With transition-state theory on rev-vdW-DF2//r2SCAN+rVV10, we obtain for methoxo(methyl)bis(methylcyclopentadienyl)hafnium adsorbed on a full inhibitor layer of acetylacetone (enol) (bound by Hacac + NH2* → C5H7O2* + NH3; 3.4 per nm²) on amorphous Si3N4 film surface with NH2 and NH site densities of 4.3 and 4.3 nm⁻², respectively (surface cell area 1.16 nm²) (remark: not checked against measurements; one patch of a glass that a learned potential made; the slab has a lower form; with estimated vibrations) a Arrhenius activation energy of molecular desorption (250 °C) of 0.61 eV, a log10 of the rate constant of molecular desorption in s⁻¹ (150 °C) of 11.5 and a log10 of the rate constant of molecular desorption in s⁻¹ (250 °C) of 12.9. With r2SCAN ΔSCF on HSE06 geometries, we obtain for a Zn atom (bonded to 3 O at 1.98 to 2.13 Å and 1 Ga at 2.48 Å; 3.0 Å from the defect's centre; 1.3 Å into the amorphous In3GaZn2O8 from the interface) at an O vacancy with added H (charge +1; 0.4 Å into the amorphous HfO2 from the interface) in a stack of all-amorphous HfO2-on-In3GaZn2O8 stack (remark: atoms' shifts narrowly missed their lab check; one small model of the interface; atoms move off their sites; the passivant doesn't stay bonded at the defect) a core-level Zn 2p binding-energy shift (relative to the same atom without the defect) of 0.43 eV. Calculations on gaseous Te(OH)(OMe)⁻ (doublet, anion of: hydroxo(methoxo)tellurium) with ωB97X-D3(BJ) yield a zero-point energy of 1.430 eV, a lowest harmonic wavenumber of 36 cm-1 and a highest harmonic wavenumber of 3875 cm-1. Calculations on an O vacancy in a stack of amorphous ZrO2 between TiN(001) electrodes with 5.2 more O per nm² (1.9 Å from the electrode's outer plane at interface 1, at a site bonded to 1 Ti + 2 Zr, 8.6×10¹³ per cm²) with DFT (PBEsol) (remark: one site in one model; only metastable here) yield a number of Bader electrons that the electrode gains from the defect of 0.76. Calculations on solid Ta(C7H7)(C5H4Me) (C7H7 has SMILES C1=CC=C[CH-]C=C1) (molecular crystal, space group P21/c, 4 formula units per primitive cell) with rev-vdW-DF2 yield a density of 2.261 g/cm³ and a lattice constant along the unique axis of 8.042 Å. With transition-state theory on ωB97M-V//r2SCAN+rVV10, we obtain for the reaction O-H* + Hf(NMe2)4 → O-Hf(NMe2)3* + HNMe2 (Hf(NMe2)4 = tetrakis(dimethylamido)hafnium) at a full inhibitor layer of (3-aminopropyl)triethoxysilane (bound by APTES + H* → SiC7H18NO2* + C2H6O; 1.4 per nm²) on amorphous SiO2 film surface with an areal OH density of 4.1/nm² (in-plane cell area 1.45 nm², pressure of the gas 10 Pa) (remark: not checked against measurements; from a constrained structure, not a true saddle; one patch of a glass that a learned potential made; the slab has a lower form; with estimated vibrations) a log10 of the net rate per site in s⁻¹, ignoring competing reactions (150 °C) of 4.1, a log10 of the net rate per site in s⁻¹, ignoring competing reactions (250 °C) of 3.6 and a log10 of the net rate per site in s⁻¹, ignoring competing reactions (350 °C) of 2.7. With r2SCAN+rVV10, we obtain for one H2O molecule on free-standing monolayer 1H-WSe2 with two Se vacancies, one in each face and as close as they can be (remark: r2SCAN+rVV10 missed its lab check on the few such cases measured; the molecule can also react with the sheet) an adsorption energy (in its physisorption well, negative if bound) of -0.272 eV. Calculations on one H2O molecule in amorphous organosilica (SiCOH) with a quarter of its siloxane linkages replaced by Si-CH2-Si (represented by Si32C16O48H32) (at the bottleneck of one simulation cell, within a ring of 7 Si and 7 O, centered 2.32 Å from the nearest atom of the unperturbed glass, shortest contact H···O 1.78 Å) with PBE0-D3(BJ) on r2SCAN+rVV10 geometries (remark: not checked against measurements; the glass is a bond-switching model) yield a barrier to permeation (highest point of the easiest path through the glass, relative to the free gas) of -0.05 eV and a barrier to diffusion (highest point of the easiest path through the glass, relative to the lowest site) of 0.50 eV. With PBE0-D3(BJ) on r2SCAN+rVV10 geometries, we obtain for one NH3 molecule in hydrogenated amorphous silicon carbonitride (a-SiCN:H, 39 at.% H, Si36N22C28H54 cell) (remark: not checked against measurements; the glass is a bond-switching model) a solution energy at the lowest site (from the free gas, negative if bound, median over 5 cells) of -0.60 eV. With r2SCAN-D4/SMD//B3LYP-D4 with 12 explicit outer waters, we obtain for the aqueous equilibrium [Co(H2O)6]²⁺ + C5H10NO2S⁻ ⇌ [Co(C5H10NO2S)(H2O)3]⁺ + 3 H2O (ligand, in any protonation state: L-methioninate) (remark: the same calculation in ωB97M-V/SMD missed its lab check; the method's mean absolute error on like measurements is 1.9 log units) a log10 of the binding constant at 25 °C of 10.7. With transition-state theory on r2SCAN+rVV10, we obtain for the reaction Mo(CO)6 → Mo(CO)5* + CO on H-terminated Si(100)-(2×1), one H per surface dimer atom (in-plane cell area 1.18 nm², pressure of the gas 10 Pa) (remark: this method missed its lab check on sticking probabilities) a log10 of the net rate per site in s⁻¹, ignoring competing reactions (150 °C) of -12.2, a log10 of the net rate per site in s⁻¹, ignoring competing reactions (250 °C) of -9.7, a log10 of the net rate per site in s⁻¹, ignoring competing reactions (350 °C) of -8.0 and a log10 of the net rate per site in s⁻¹, ignoring competing reactions (450 °C) of -6.7. Calculations on a Zn atom (bonded to 4 O; to 5 O without the defect; 2.42 Å from the defect) at an O vacancy (charge +2; the missing O was bonded to 1 In, 2 Ga and 1 Zn; nearest metals Ga at 2.1 Å, In at 2.2 Å, Ga at 2.3 Å, Zn at 2.4 Å and Ga at 3.6 Å) in amorphous InGaZnO4 quenched at 270 K/ps with HSE06 on r2SCAN geometries (remark: such values missed their lab check; a learned potential made the glass) yield a quadrupole coupling C_Q of ⁶⁷Zn of 18.5 MHz. With transition-state theory on r2SCAN+rVV10, we obtain for a single Cu adatom on two layers of pseudomorphic W on Mo(110) (remark: not checked against measurements; the added element's arrangement is assumed) a rate per path of hopping in the easiest direction (25 °C) of 3.3e+06 s⁻¹, a rate per path of hopping in the easiest direction (100 °C) of 4.1e+07 s⁻¹, a rate per path of hopping in the easiest direction (250 °C) of 7.2e+08 s⁻¹ and a rate per path of hopping in the easiest direction (400 °C) of 3.5e+09 s⁻¹. Calculations on the reaction Ru(CH2CHCHCH2)(PhEt)* → Ru(CH2CHCHCH2)* + PhEt* on Ru(0001) precovered with 7.5 H per nm² (1.59 nm² cell, PhEt: ethylbenzene) with r2SCAN+rVV10//rev-vdW-DF2 (remark: the same calculation in rev-vdW-DF2 missed its lab check on clean surfaces' barriers; the barrier may be far too high, as the path may not begin at the reactant's lowest pose) yield an activation barrier from the adsorbed reactant of 0.41 eV, an energy of the transition state relative to the gas-phase reactant of -3.21 eV and an energy of the transition state less that on the clean surface, both relative to the gas of 0.60 eV. Calculations on an O atom (bonded to 1 H at 0.96 Å and 1 Si at 1.60 Å with an angle of 120°; 3.9 Å from the defect's centre; 3.4 Å into the amorphous SiO2 from the interface at the Si face (0001) of 4H-SiC) at interstitial H (charge -1; 4.7 Å into the amorphous SiO2 from the interface at the C face (000-1) of 4H-SiC) in a stack of SiO2 on the basal planes of 4H-SiC with r2SCAN ΔSCF on HSE06 geometries (remark: atoms' shifts narrowly missed their lab check; one small model of the interface) yield a core-level O 1s binding-energy shift (relative to the mean line inside the amorphous SiO2 without the defect) of -1.02 eV. With r2SCAN+rVV10//rev-vdW-DF2, we obtain for the reaction Cu(cyclo[CH2CH2CHCHCH2CHCHCH])(hfac)* → Cu(hfac)* + cyclo[CH2CH2CHCHCH2CHCHCH]* on Cu(111) (hfac: hexafluoroacetylacetonate) (remark: this method puts whole depositions too far uphill) a reaction energy (each species adsorbed separately) of 0.15 eV.